First-principles data

r2SCAN gives W₂Sb₃O₁₂B (P1) a calculated Kane energy at the minimum direct band gap of 0.03 eV.
r2SCAN gives SnTiO₃ (P3̄1m) a calculated Kane energy at the minimum direct band gap of 0.18 eV.
r2SCAN+D3 predicts that GaSrSiH (P3̄m1) has a calculated Kane energy at the minimum direct band gap of 1.66 eV.
r2SCAN gives As₈O₁₁ (P1̄) a calculated Kane energy at the minimum direct band gap of 0.04 eV.
r2SCAN+rVV10 gives vacancy-ordered double perovskite Cs2SnBr6 (Fm-3m) a calculated Kane energy at the minimum direct band gap of 0.00 eV and a calculated blueshift of the optical absorption onset from the electronic band gap of 0.42 eV.
r2SCAN+rVV10 gives CsBrF (I4/mmm) a calculated Kane energy at the minimum direct band gap of 0.03 eV.
r2SCAN+rVV10 gives SnSb₂Te₃I₂ (R3̄m) a calculated Kane energy at the minimum direct band gap of 0.44 eV.
r2SCAN+rVV10 predicts that InCsBr₃ (Fm3̄m) (gap: HSE06, wavelength: 589, thickness: 500) has a calculated Kane energy at the minimum direct band gap of 2.79 eV.
r2SCAN+rVV10 predicts that ordered SnI₁.₅Br₀.₅ (R3̄m) has a calculated Kane energy at the minimum direct band gap of 0.50 eV and a calculated blueshift of the optical absorption onset from the electronic band gap of 0.51 eV.
r2SCAN gives Sb2O3 (Pccn) a calculated Kane energy at the minimum direct band gap of 0.83 eV.
r2SCAN gives Sn₂InSbO₈ (C2/m) (gap: HSE06, wavelength: 589, thickness: 500) a calculated Kane energy at the minimum direct band gap of 0.00 eV.
r2SCAN+rVV10 predicts that chalcopyrite GaAgTe₂ (gap: HSE06, wavelength: 589, thickness: 500) has a calculated Kane energy at the minimum direct band gap of 3.41 eV.
r2SCAN+rVV10 gives Sr2Cd2P2Te (R-3m) a calculated Kane energy at the minimum direct band gap of 0.00 eV and a calculated blueshift of the optical absorption onset from the electronic band gap of 0.29 eV.
r2SCAN+D4 predicts that W₂O₅Cl₂ (C2/m) has a calculated Kane energy at the minimum direct band gap of 1.60 eV.
r2SCAN+D4 gives wurtsalt ZrZnN₂ a calculated Kane energy at the minimum direct band gap of 1.01 eV and a calculated blueshift of the optical absorption onset from the electronic band gap of 0.63 eV.
r2SCAN+D4 gives ThTe₂Br₂ (C2/m) a calculated Kane energy at the minimum direct band gap of 0.04 eV.
r2SCAN+rVV10 gives NaAsS₂ (Pm) a calculated Kane energy at the minimum direct band gap of 1.85 eV and a calculated blueshift of the optical absorption onset from the electronic band gap of 0.03 eV.
r2SCAN+rVV10 predicts that Ga₂Ba₃Se₆ (C2/c) has a calculated Kane energy at the minimum direct band gap of 0.00 eV.
r2SCAN+rVV10 predicts that HfBa₂S₄ (I4/mmm) has a calculated Kane energy at the minimum direct band gap of 0.00 eV.
r2SCAN gives MgIn2S4 (Imma) a calculated Kane energy at the minimum direct band gap of 1.98 eV and a calculated blueshift of the optical absorption onset from the electronic band gap of 0.22 eV.
r2SCAN gives GeAs₄Te₇ (P3̄m1) a calculated Kane energy at the minimum direct band gap of 6.17 eV and a calculated blueshift of the optical absorption onset from the electronic band gap of 0.16 eV.
r2SCAN predicts that MoZnSr₂O₆ (I4/m) has a calculated Kane energy at the minimum direct band gap of 0.58 eV.
r2SCAN predicts that HgBa₂Br₆ (Fm3̄m) has a calculated Kane energy at the minimum direct band gap of 0.00 eV.
r2SCAN+rVV10 gives InSiTe3 (P-31m) a calculated Kane energy at the minimum direct band gap of 0.02 eV and a calculated blueshift of the optical absorption onset from the electronic band gap of 0.65 eV.